Computed values

YOs₄P₁₂ [Im3̄, #204] was studied in DFT (PBEsol), where its full-QHA αV/3 at room temperature (PBEsol) equals 7.5 ppm/°C and its fraction of the positive thermal expansion canceled by negative-Grüneisen modes at room temperature (PBEsol) equals 0.0 %.
Sr₂La₂Sb₃ [Fdd2, #43] was studied in DFT (PBEsol), where its full-QHA αV/3 at room temperature (PBEsol) equals 14.9 ppm/°C and its fraction of the positive thermal expansion canceled by negative-Grüneisen modes at room temperature (PBEsol) equals 0.0 %.
Within PBEsol, fully quasi-harmonic, HoTl [Pm3̄m, #221] is found to have a full-QHA αV/3 at room temperature (PBEsol) of 18.4 ppm/°C.
Within DFT (PBEsol), ThRuBN [P4/nmm] is found to have a full-QHA αV/3 at room temperature (PBEsol) of 6.4 ppm/°C, a fraction of the positive thermal expansion canceled by negative-Grüneisen modes at room temperature (PBEsol) of 1 % and an absolute value of the average CLTE at room temperature, calculated with PBEsol of 6.2 ppm/°C.
Ba₂Au₂Al₆Si₃ [I4mm, #107] was studied in DFT (PBEsol), where its full-QHA αV/3 at room temperature (PBEsol) equals 14.6 ppm/°C, its fraction of the positive thermal expansion canceled by negative-Grüneisen modes at room temperature (PBEsol) equals 0.0 % and its mean linear CTE mismatch vs 21 × 10⁻⁶/K at room temperature (PBEsol) equals 7.4 ppm/°C.
Within DFT (PBEsol), Al2Si5P3 [I-4m2] is found to have a full-QHA αV/3 at room temperature (PBEsol) of 2.6 ppm/°C and a fraction of the positive thermal expansion canceled by negative-Grüneisen modes at room temperature (PBEsol) of 53 %.
Li₅Pt₆P₆ [Im3̄m, #229] was studied in DFT (PBEsol), where its full-QHA αV/3 at room temperature (PBEsol) equals 12.8 ppm/°C and its fraction of the positive thermal expansion canceled by negative-Grüneisen modes at room temperature (PBEsol) equals 0.0 %.
NiSi2P3 [Imm2] was studied in DFT (PBEsol), where its full-QHA αV/3 at room temperature (PBEsol) equals 3.4 ppm/°C and its proportion of the positive thermal expansion contribution cancelled by negative-Grüneisen phonons at room temperature in PBEsol equals 36 %.
Within DFT (PBEsol), Mo₅GaGe₂ [I4/mcm, #140] is found to have a full-QHA αV/3 at room temperature (PBEsol) of 7.8 ppm/°C and a fraction of the positive thermal expansion canceled by negative-Grüneisen modes at room temperature (PBEsol) of 0.0 %.
NbB₂ [R3̄m, #166] was studied in PBEsol, fully quasi-harmonic, where its full-QHA αV/3 at room temperature (PBEsol) equals 4.8 ppm/°C. In experiments on NbB2 (P6/mmm), the linear thermal expansion coefficient is 8 10⁻⁶/K.
Within DFT (PBEsol), ThMn₂B₆ [Immm, #71] is found to have a full-QHA αV/3 at room temperature (PBEsol) of 5.2 ppm/°C and a fraction of the positive thermal expansion canceled by negative-Grüneisen modes at room temperature (PBEsol) of 0.0 %.
Sc3SnB [Pm-3m] was studied in PBEsol, fully quasi-harmonic, where its full-QHA αV/3 at room temperature (PBEsol) equals 9.4 ppm/°C.
BaTaNbO₆ [Pmc2₁, #26] was studied in DFT (PBEsol), where its full-QHA αV/3 at room temperature (PBEsol) equals 7.9 ppm/°C, its fraction of the positive thermal expansion canceled by negative-Grüneisen modes at room temperature (PBEsol) equals 0.0 % and its PBEsol thermal pressure slope ΔPth/ΔT in the range 300–1000 K equals 2.94 MPa/K.
Within DFT (PBEsol), Ac₄Sn₃ [I4̄3d, #220] is found to have a full-QHA αV/3 at room temperature (PBEsol) of 11.6 ppm/°C and a fraction of the positive thermal expansion canceled by negative-Grüneisen modes at room temperature (PBEsol) of 0.0 %.